Relaxed structures from a DFT study of these cases:
- an O vacancy with added 2 H near the interface of amorphous ZrO2 on amorphous Al2O3
- an O vacancy near the interface of amorphous ZrO2 on amorphous Al2O3

They can include metastable forms and reference structures, such as a clean host or a free molecule. Learned potentials proposed many of the starting structures, and made any amorphous part.

A periodic cell (Al52H2O157Zr40), relaxed in r2SCAN:
251
Lattice="11 0 0 0 11 0 0 0 23.5601" pbc="T T T"
O 0.678 4.511 0.141
Al 3.262 7.134 0.078
Zr 10.995 6.557 0.169
Zr 4.601 2.283 0.429
Zr 1.076 9.466 0.375
O 9.579 3.099 0.527
O 3.71 5.409 0.541
O 2.283 0.149 0.562
O 7.037 7.226 0.552
Zr 8.095 1.793 0.814
Zr 4.453 9.992 1.027
O 10.054 8.283 1.051
Zr 8 8.905 1.053
O 1.623 7.549 1.288
O 4.349 7.775 1.41
O 8.563 10.928 1.398
O 7.422 4.967 1.604
O 0.827 1.938 1.662
O 6.278 9.811 1.761
Zr 5.348 5.804 1.872
O 4.304 1.086 1.985
O 4.987 3.679 2.009
O 10.202 5.857 2.117
Zr 10.984 3.797 2.158
O 0.741 9.808 2.387
O 6.934 1.607 2.577
O 3.315 9.868 2.7
Zr 2.074 0.595 2.758
O 1.615 4.31 3.049
Zr 10.631 8.042 3.048
O 8.475 8.932 3.111
Zr 2.958 7.93 3.254
Zr 8.277 5.332 3.414
O 3.927 6.148 3.369
O 6.629 6.692 3.387
Zr 7.401 10.773 3.442
Zr 5.177 2.381 3.591
O 9.484 3.59 3.578
O 1.243 7.04 3.931
O 3.315 1.557 4.134
O 9.06 0.713 4.184
O 6.936 3.904 4.22
O 0.969 0.75 4.447
O 9.394 6.955 4.392
O 6.05 9.569 4.471
Zr 2.654 4.986 4.585
O 4.396 3.906 4.7
Zr 7.463 7.942 4.878
Zr 8.356 2.48 5.02
O 10.918 8.952 4.951
O 6.482 1.425 5.139
O 3.432 8.418 5.154
Zr 10.41 10.819 5.51
O 1.803 3.389 5.627
O 7.551 5.957 5.679
O 8.485 9.647 5.651
Zr 2.336 1.402 5.968
Zr 5.829 4.766 5.973
Zr 10.941 7.138 6.047
O 1.634 5.907 6.168
Zr 4.781 9.463 6.161
O 10.047 1.938 6.261
O 10.227 5.162 6.282
O 4.146 0.433 6.374
O 4.191 5.942 6.43
O 7.731 3.441 6.716
O 6.509 8.309 6.667
O 1.294 10.845 6.74
O 4.903 3.295 7.204
Zr 0.773 4.123 7.218
O 1.122 8.082 7.449
Zr 5.796 1.457 7.459
Zr 8.522 5.223 7.521
O 7.809 0.801 7.633
O 9.398 7.302 7.647
Zr 7.837 9.688 7.585
O 9.944 10.446 7.579
Zr 2.917 6.902 7.678
O 1.638 2.308 7.908
O 6.46 5.352 7.944
O 3.79 8.745 7.981
O 5.857 10.365 7.951
Zr 9.584 1.598 8.243
O 10.061 3.707 8.414
Zr 0.783 9.876 8.443
O 1.532 5.48 8.554
O 4.174 1.092 9.016
Zr 5.15 4.3 9.039
O 6.287 2.501 9.21
O 4.067 6.08 9.414
O 0.027 0.731 9.517
O 8.418 9.256 9.501
Zr 4.36 10.089 9.534
O 8.636 5.536 9.555
O 3.279 3.653 9.748
O 2.263 10.529 9.695
Zr 2.271 1.793 9.808
Zr 9.526 7.407 9.864
O 8.967 2.156 10.112
O 0.088 8.732 10.059
O 5.791 8.467 10.256
O 2.303 7.438 10.378
Zr 2.168 5.308 10.48
O 0.909 3.631 10.628
Zr 9.66 4.017 10.603
O 5.878 10.93 10.764
Zr 5.598 1.887 11.017
O 10.725 6.006 11.046
O 5.634 4.109 11.073
Zr 4.348 7.404 11.152
Zr 7.339 9.565 11.214
Zr 10.204 0.821 11.455
O 3.696 1.658 11.482
O 8.447 7.699 11.518
O 3.611 9.274 11.45
Zr 1.524 8.956 11.642
O 1.312 1.368 11.763
O 8.247 0.342 11.924
O 8.36 4.378 12.171
O 3.249 5.887 12.199
H 6.588 6.324 12.215
O 10.226 2.69 12.259
Al 6.654 4.657 12.324
O 10.916 10.074 12.337
Al 0.93 3.118 12.37
Al 10.827 6.212 12.826
Al 2.755 1.177 12.929
O 6.471 2.148 12.878
H 5.184 7.665 12.893
O 1.111 7.434 13
O 0.747 4.739 13.186
Al 7.736 7.282 13.157
O 7.356 9.066 13.197
Al 8.132 1.344 13.491
O 2.092 10.466 13.462
O 2.222 2.831 13.582
O 9.217 6.25 13.689
O 4.256 0.613 13.806
Al 2.733 6.552 13.814
O 9.833 0.74 13.874
O 6.682 4.582 14.081
Al 0.31 10.665 14.098
Al 8.482 4.53 14.204
Al 5.625 1.532 14.342
O 3.31 8.168 14.3
O 8.662 2.795 14.472
Al 3.595 9.97 14.453
O 4.407 5.809 14.581
O 7.029 0.471 14.671
Al 1.54 4.048 14.847
O 6.876 7.228 14.849
Al 6.927 9.694 14.783
Al 4.923 7.528 14.987
O 0.854 1.163 15.144
Al 10.231 2.097 15.113
O 1.963 5.777 15.248
O 5.245 9.389 15.166
Al 5.414 4.593 15.303
O 10.788 9.627 15.422
O 10.834 3.822 15.483
O 5.238 2.764 15.58
O 8.198 9.183 15.896
O 8.466 5.173 15.988
O 3.161 10.826 15.986
Al 8.2 7.326 16.104
Al 2.2 1.333 16.248
O 2.403 3.17 16.184
O 9.969 7.08 16.404
O 9.646 1.215 16.531
Al 10.267 5.194 16.619
Al 9.309 10.416 16.583
O 4.311 7.281 16.721
Al 0.052 8.448 16.704
Al 2.337 6.279 16.958
O 5.842 4.856 17.059
Al 4.238 10.403 17.344
Al 5.522 2.404 17.366
O 1.628 7.925 17.353
Al 7.631 4.674 17.509
O 0.753 5.515 17.522
O 7.262 2.856 17.552
O 7.312 7.131 17.645
O 5.35 0.719 17.664
O 8.01 0 17.827
Al 8.525 1.668 17.773
O 10.342 9.688 17.842
Al 5.554 7.595 17.904
O 2.505 1.531 17.961
Al 2.539 3.39 17.968
O 9.61 4.402 18.144
O 3.192 5.174 18.082
O 5.451 9.319 18.103
O 2.869 10.091 18.456
O 4.395 3.158 18.605
Al 4.896 4.977 18.643
Al 6.753 10.315 18.818
Al 2.064 8.644 18.911
O 1.157 3.538 19.123
Al 0.162 5.035 19.186
O 7.588 5.124 19.248
O 9.124 2.072 19.349
O 5.287 6.603 19.322
Al 7.924 6.999 19.437
Al 10.642 10.383 19.445
Al 2.599 0.527 19.513
O 7.518 8.89 19.636
O 9.646 6.94 19.676
O 0.781 0.667 19.754
Al 8.797 3.861 19.788
O 0.64 9.004 19.891
O 1.068 6.261 20.162
O 3.016 7.921 20.169
O 6.638 0.44 20.282
Al 0.914 2.342 20.407
O 2.674 2.019 20.518
O 5.292 4.459 20.458
Al 3.92 3.226 20.59
Al 10.937 7.562 20.618
O 9.386 10.777 20.584
Al 8.21 1.282 20.714
O 10.257 4.233 20.743
O 3.696 10.65 20.777
Al 2.641 6.319 21.005
O 7.795 3.059 21.051
Al 5.673 6.109 21.174
O 7.205 7.001 21.164
O 2.921 4.54 21.342
Al 7.182 8.746 21.357
Al 3.914 8.886 21.395
Al 5.225 0.308 21.459
O 5.015 2.247 21.602
O 5.6 9.388 21.732
Al 6.335 3.483 21.842
O 4.278 6.964 21.939
O 0.381 2.406 22.118
O 0.017 8.069 22.322
Al 9.46 10.628 22.337
O 8.402 1.019 22.488
Al 10.296 3.854 22.561
O 6.341 5.092 22.591
O 8.333 9.288 22.587
O 1.907 6.361 22.663
O 9.363 5.501 22.942
O 3.058 8.926 23.045
Al 2.442 4.553 23.117
O 0.003 10.953 23.078
O 5.074 0.384 23.237
O 2.713 2.783 23.438
Al 1.228 1.532 23.49
O 6.548 2.728 23.502
Al 7.704 5.698 23.535

A periodic cell (Al52H2O157Zr40), relaxed in r2SCAN:
251
Lattice="11 0 0 0 11 0 0 0 23.5601" pbc="T T T"
O 0.694 4.514 0.134
Al 3.256 7.139 0.101
Zr 0.003 6.564 0.153
Zr 4.622 2.247 0.434
Zr 1.097 9.468 0.391
O 9.601 3.094 0.512
O 7.08 7.276 0.466
O 2.294 0.149 0.58
O 3.707 5.409 0.554
Zr 8.126 1.777 0.822
O 10.084 8.292 1.044
Zr 8.022 8.931 1.086
Zr 4.469 9.982 1.064
O 1.656 7.55 1.261
O 4.363 7.764 1.433
O 8.611 10.928 1.392
O 7.407 4.999 1.589
O 0.84 1.951 1.663
O 6.299 9.83 1.786
Zr 5.32 5.78 1.888
O 4.323 1.056 1.994
O 4.976 3.658 2.021
O 10.207 5.874 2.107
Zr 10.988 3.82 2.163
O 0.732 9.811 2.393
O 6.935 1.6 2.543
O 3.303 9.854 2.72
Zr 2.06 0.593 2.768
O 1.602 4.327 3.08
Zr 10.607 8.053 3.059
O 8.481 8.941 3.133
Zr 2.959 7.919 3.288
Zr 8.244 5.334 3.411
O 3.92 6.117 3.388
O 6.627 6.716 3.365
Zr 7.397 10.795 3.507
Zr 5.183 2.353 3.598
O 9.469 3.605 3.568
O 1.22 7.09 3.918
O 3.287 1.561 4.118
O 9.092 0.757 4.157
O 6.912 3.915 4.234
O 9.349 6.942 4.398
O 0.967 0.74 4.473
O 6 9.536 4.463
Zr 2.672 4.955 4.631
O 4.383 3.828 4.768
Zr 7.415 7.943 4.882
O 6.536 1.364 5.043
Zr 8.337 2.501 5.021
O 10.837 8.959 4.976
O 3.393 8.397 5.203
Zr 10.384 10.846 5.51
O 1.778 3.367 5.644
O 8.391 9.745 5.625
O 7.457 5.977 5.722
Zr 2.341 1.396 5.986
Zr 5.766 4.727 6.067
O 1.549 5.892 6.14
Zr 10.858 7.139 6.059
Zr 4.76 9.478 6.175
O 4.17 0.455 6.307
O 10.008 1.956 6.293
O 10.138 5.157 6.276
O 4.113 5.925 6.351
O 7.67 3.437 6.729
O 6.487 8.328 6.683
O 1.291 10.854 6.777
Zr 0.679 4.099 7.191
O 4.864 3.309 7.359
O 1.06 8.092 7.436
Zr 8.447 5.242 7.53
Zr 5.704 1.47 7.626
Zr 2.836 6.906 7.607
O 9.341 7.341 7.631
Zr 7.788 9.722 7.585
O 9.898 10.464 7.567
O 7.743 0.829 7.73
O 1.548 2.321 7.937
O 6.408 5.298 8.023
O 3.749 8.727 8.007
O 5.795 10.357 7.962
Zr 9.535 1.609 8.278
O 9.972 3.724 8.425
O 1.435 5.457 8.527
Zr 0.719 9.886 8.452
O 3.96 1.021 8.864
Zr 5.184 4.278 9.301
O 3.926 6.022 9.257
O 6.162 2.42 9.415
O 8.62 5.598 9.549
O 8.392 9.293 9.507
O 10.946 0.715 9.555
Zr 4.29 10.095 9.565
Zr 2.242 1.81 9.81
O 2.163 10.46 9.81
O 3.217 3.664 9.873
Zr 9.466 7.458 9.877
O 0.055 8.71 10.046
O 8.936 2.192 10.162
O 5.808 8.482 10.233
O 2.275 7.432 10.274
Zr 2.045 5.337 10.44
O 0.806 3.676 10.601
Zr 9.61 4.074 10.599
H 5.976 5.889 10.59
O 5.845 10.928 10.667
Zr 4.355 7.264 10.874
O 10.699 6.066 11.062
Zr 7.286 9.607 11.204
Zr 5.675 1.816 11.371
O 5.454 3.856 11.379
O 3.648 9.153 11.428
Zr 10.13 0.909 11.508
O 3.718 1.464 11.454
O 8.42 7.774 11.577
Zr 1.55 9.009 11.564
O 1.276 1.455 11.772
O 8.142 0.413 11.965
O 8.212 4.539 12.068
Al 6.496 4.998 12.155
O 3.364 5.984 12.159
O 10.186 2.814 12.307
O 10.897 10.124 12.293
Al 0.912 3.186 12.355
H 6.308 6.704 12.497
Al 10.854 6.29 12.836
Al 2.746 1.22 12.931
O 1.184 7.481 12.997
O 0.815 4.827 13.143
O 6.407 2.003 13.207
Al 7.725 7.388 13.213
O 7.107 9.11 13.207
O 2.083 10.467 13.365
O 2.251 2.902 13.534
Al 8.051 1.321 13.622
O 9.21 6.312 13.68
O 9.807 0.778 13.85
Al 2.802 6.614 13.777
O 4.204 0.64 13.923
O 6.653 4.782 13.947
Al 0.304 10.692 14.045
Al 8.409 4.569 14.065
O 3.542 8.216 14.16
Al 3.52 10.005 14.414
O 8.636 2.858 14.47
O 4.434 5.96 14.643
Al 5.575 1.385 14.77
Al 1.582 4.077 14.823
O 7.118 0.388 14.863
O 6.83 7.384 14.948
Al 6.911 9.632 14.897
O 0.858 1.206 15.054
Al 10.231 2.156 15.066
Al 5.478 4.717 15.245
O 2.007 5.821 15.234
Al 4.915 7.604 15.211
O 10.856 3.868 15.423
O 5.197 9.498 15.423
O 10.81 9.656 15.385
O 5.231 2.993 15.505
O 8.276 9.157 15.909
O 8.428 5.245 15.955
O 2.933 10.663 15.956
Al 2.184 1.285 16.219
O 2.38 3.152 16.168
Al 8.232 7.313 16.158
O 10.011 7.085 16.398
O 9.654 1.256 16.495
Al 9.338 10.452 16.542
Al 10.247 5.187 16.578
Al 0.071 8.479 16.679
O 5.193 0.872 16.761
O 4.371 7.448 16.89
Al 2.241 6.235 16.983
O 5.883 4.934 17.051
Al 4.359 10.31 17.069
Al 5.477 2.526 17.229
O 1.641 7.918 17.329
O 7.23 2.844 17.52
Al 7.659 4.648 17.49
O 0.715 5.482 17.523
Al 8.524 1.688 17.744
O 7.371 7.206 17.723
O 8.034 0.01 17.828
O 10.371 9.729 17.811
O 2.509 1.507 17.928
Al 2.541 3.36 17.95
O 3.204 5.173 18.047
Al 5.647 7.727 18.043
O 9.567 4.346 18.069
O 5.622 9.497 18.16
O 3.065 10.072 18.398
O 4.418 3.148 18.553
Al 4.916 5.023 18.613
Al 2.177 8.665 18.854
Al 7.016 10.205 18.968
O 1.16 3.532 19.117
Al 0.151 5.045 19.208
O 7.615 5.108 19.235
O 9.122 2.072 19.327
O 5.323 6.632 19.367
Al 10.702 10.377 19.428
Al 2.681 0.493 19.458
Al 8.018 6.925 19.477
O 9.756 6.823 19.644
O 0.859 0.633 19.748
Al 8.809 3.844 19.773
O 7.693 8.803 19.759
O 0.705 8.983 19.815
O 1.145 6.234 20.141
O 3.057 7.924 20.164
O 6.687 0.44 20.258
Al 0.989 2.312 20.39
O 5.321 4.452 20.417
O 2.745 2.008 20.455
Al 3.968 3.224 20.577
Al 0.027 7.546 20.579
O 9.436 10.787 20.562
Al 8.252 1.297 20.718
O 10.255 4.244 20.725
O 3.731 10.637 20.78
Al 2.693 6.314 21.01
O 7.827 3.061 21.061
Al 5.69 6.079 21.183
O 7.27 6.908 21.197
O 2.97 4.526 21.347
Al 3.949 8.877 21.402
Al 5.265 0.282 21.452
Al 7.237 8.639 21.467
O 5.058 2.227 21.582
O 5.658 9.357 21.684
Al 6.365 3.457 21.859
O 4.306 6.955 21.948
O 0.424 2.413 22.091
O 0.035 8.063 22.282
Al 9.498 10.625 22.324
O 8.433 1.01 22.478
Al 10.314 3.854 22.549
O 6.323 5.062 22.606
O 1.926 6.355 22.65
O 8.388 9.29 22.611
O 9.374 5.495 22.937
Al 2.46 4.545 23.114
O 3.096 8.928 23.051
O 0.04 10.959 23.062
O 5.084 0.345 23.228
O 2.74 2.772 23.433
Al 1.242 1.533 23.492
O 6.563 2.698 23.507
Al 7.703 5.716 23.51

A periodic cell (Al52H2O157Zr40), relaxed in r2SCAN:
251
Lattice="11 0 0 0 11 0 0 0 23.5601" pbc="T T T"
O 0.693 4.504 0.131
Al 3.267 7.125 0.066
Zr 0.007 6.55 0.152
Zr 4.606 2.253 0.416
Zr 1.099 9.453 0.375
O 9.599 3.088 0.511
O 3.707 5.398 0.536
O 7.066 7.24 0.521
O 2.298 0.138 0.571
Zr 8.112 1.789 0.83
Zr 4.465 9.975 1.032
O 10.083 8.275 1.051
Zr 8.023 8.902 1.076
O 1.658 7.534 1.254
O 4.362 7.761 1.401
O 8.579 10.928 1.421
O 7.425 4.964 1.589
O 0.837 1.928 1.66
O 6.293 9.807 1.765
Zr 5.333 5.779 1.863
O 4.324 1.067 1.985
O 4.985 3.66 1.994
O 10.208 5.852 2.111
Zr 10.989 3.794 2.15
O 0.764 9.777 2.395
O 6.945 1.603 2.594
O 3.332 9.858 2.708
Zr 2.071 0.58 2.761
O 1.606 4.3 3.063
Zr 10.633 8.019 3.058
O 8.483 8.923 3.124
Zr 2.955 7.913 3.232
Zr 8.267 5.316 3.398
O 3.921 6.127 3.357
O 6.63 6.679 3.373
Zr 7.395 10.765 3.454
Zr 5.164 2.371 3.58
O 9.475 3.572 3.561
O 1.245 7.025 3.893
O 3.28 1.581 4.113
O 9.055 0.7 4.205
O 6.925 3.899 4.216
O 9.372 6.931 4.394
O 0.968 0.719 4.468
O 6.037 9.538 4.462
Zr 2.639 4.991 4.6
O 4.385 3.899 4.682
Zr 7.441 7.924 4.877
Zr 8.343 2.476 5.018
O 10.897 8.932 4.965
O 6.473 1.407 5.137
O 3.402 8.366 5.151
Zr 10.396 10.803 5.526
O 1.8 3.383 5.641
O 7.5 5.954 5.704
O 8.462 9.628 5.661
Zr 2.329 1.389 5.973
Zr 5.794 4.742 5.974
Zr 10.858 7.129 6.078
Zr 4.753 9.42 6.141
O 1.556 5.902 6.162
O 4.144 0.387 6.261
O 10.022 1.941 6.279
O 10.152 5.144 6.282
O 4.124 5.9 6.408
O 7.679 3.425 6.712
O 6.482 8.283 6.667
O 1.286 10.839 6.777
O 4.838 3.239 7.173
Zr 0.704 4.099 7.199
Zr 5.752 1.405 7.404
Zr 8.461 5.213 7.535
O 1.07 8.069 7.46
O 7.775 0.779 7.643
O 9.357 7.305 7.649
Zr 7.8 9.664 7.593
O 9.912 10.433 7.586
Zr 2.846 6.884 7.656
O 1.543 2.304 7.905
O 5.807 10.343 7.915
O 6.394 5.283 7.973
O 3.743 8.722 7.979
Zr 9.539 1.589 8.259
O 9.977 3.707 8.419
O 1.5 5.43 8.546
Zr 0.732 9.857 8.458
O 3.968 1.012 8.821
Zr 5.073 4.188 9.022
O 6.169 2.401 9.205
O 4.032 6.039 9.349
O 10.982 0.719 9.533
O 8.375 9.231 9.509
Zr 4.301 10.092 9.508
O 8.604 5.573 9.558
Zr 2.229 1.766 9.77
O 3.198 3.637 9.792
O 2.185 10.449 9.788
Zr 9.468 7.423 9.907
O 8.92 2.148 10.138
O 0.048 8.709 10.071
O 5.778 8.452 10.192
O 2.275 7.405 10.287
Zr 2.069 5.298 10.49
O 0.825 3.631 10.596
Zr 9.606 4.029 10.607
O 5.855 10.944 10.64
Zr 4.332 7.3 10.963
Zr 5.673 1.883 11.121
O 5.596 4.044 11.055
O 10.73 6.027 11.057
Zr 7.238 9.557 11.221
O 3.746 1.548 11.415
O 3.64 9.164 11.412
Zr 10.167 0.842 11.482
O 8.4 7.739 11.596
Zr 1.543 8.977 11.595
O 1.315 1.395 11.745
O 8.207 0.321 11.947
H 6.079 6.47 11.989
O 8.232 4.439 12.058
Al 6.549 4.891 12.216
O 3.329 5.926 12.172
O 10.212 2.736 12.282
Al 0.939 3.115 12.344
O 10.947 10.109 12.318
Al 10.915 6.214 12.841
Al 2.781 1.18 12.889
O 6.48 2.118 12.954
O 1.215 7.447 13.003
O 0.889 4.761 13.11
O 6.916 9.107 13.172
Al 8.175 7.645 13.383
O 2.121 10.454 13.408
Al 8.111 1.334 13.527
O 2.277 2.833 13.533
O 9.324 6.106 13.658
O 4.277 0.626 13.821
Al 2.846 6.592 13.794
O 9.821 0.752 13.861
O 6.663 4.728 13.975
H 9.292 8.546 14.022
Al 8.444 4.553 14.12
O 3.619 8.204 14.115
Al 0.315 10.681 14.087
Al 5.632 1.538 14.427
O 8.647 2.826 14.443
Al 3.602 10.011 14.431
O 4.473 5.925 14.63
O 7.044 0.483 14.733
Al 1.596 4.056 14.806
O 6.911 7.379 14.927
Al 6.885 9.718 14.861
O 0.857 1.207 15.079
Al 10.233 2.141 15.076
O 2.023 5.809 15.22
Al 4.991 7.586 15.178
Al 5.484 4.67 15.279
O 10.871 3.855 15.414
O 5.21 9.51 15.449
O 5.276 2.886 15.526
O 10.828 9.71 15.48
O 3.052 10.768 15.946
O 8.45 5.165 15.961
O 8.151 9.297 16.031
Al 2.193 1.316 16.22
O 2.421 3.172 16.156
Al 8.219 7.463 16.192
O 9.964 7.117 16.427
O 9.651 1.281 16.523
Al 10.231 5.187 16.567
Al 9.342 10.486 16.619
Al 0.056 8.483 16.721
O 4.38 7.399 16.84
Al 2.248 6.242 16.968
O 5.872 4.914 17.054
Al 4.368 10.317 17.157
O 5.273 0.788 17.314
Al 5.518 2.457 17.301
O 1.636 7.918 17.334
Al 7.661 4.683 17.509
O 0.709 5.496 17.494
O 7.253 2.879 17.569
O 7.357 7.174 17.724
Al 8.548 1.73 17.791
O 8.07 0.062 17.913
O 2.462 1.534 17.931
Al 2.535 3.376 17.949
O 10.344 9.702 17.872
O 3.189 5.186 18.049
Al 5.621 7.67 18.031
O 9.589 4.378 18.107
O 5.576 9.404 18.218
O 3.001 10.073 18.39
O 4.399 3.174 18.569
Al 4.897 5 18.615
Al 2.151 8.659 18.869
Al 6.945 10.243 18.939
O 1.157 3.548 19.118
Al 0.144 5.052 19.186
O 7.619 5.13 19.261
Al 2.671 0.504 19.443
O 9.16 2.099 19.373
O 5.298 6.598 19.367
Al 8.012 6.955 19.485
Al 10.692 10.377 19.466
O 9.743 6.859 19.662
O 7.677 8.84 19.737
O 0.849 0.635 19.754
Al 8.812 3.867 19.8
O 0.707 8.991 19.857
O 1.138 6.246 20.123
O 3.062 7.919 20.154
O 6.689 0.438 20.296
Al 0.977 2.316 20.381
O 5.337 4.435 20.438
O 2.734 2.007 20.459
Al 3.966 3.217 20.562
Al 0.023 7.548 20.595
O 9.439 10.797 20.602
Al 8.256 1.297 20.735
O 10.263 4.272 20.743
O 3.731 10.637 20.763
Al 2.69 6.308 20.988
O 7.834 3.067 21.087
Al 5.692 6.078 21.18
O 7.251 6.943 21.199
O 2.969 4.524 21.329
Al 5.256 0.29 21.449
Al 7.226 8.681 21.435
Al 3.945 8.882 21.384
O 5.043 2.229 21.594
O 5.643 9.361 21.711
Al 6.355 3.464 21.853
O 4.301 6.949 21.942
O 0.41 2.402 22.087
O 0.042 8.064 22.301
Al 9.487 10.628 22.351
O 8.422 1.01 22.507
Al 10.312 3.848 22.544
O 6.328 5.069 22.612
O 1.92 6.344 22.634
O 8.377 9.284 22.617
O 9.374 5.496 22.945
O 3.081 8.921 23.033
Al 2.455 4.539 23.096
O 0.028 10.956 23.091
O 5.08 0.355 23.227
O 2.722 2.767 23.423
Al 1.234 1.52 23.483
O 6.556 2.7 23.512
Al 7.709 5.7 23.52
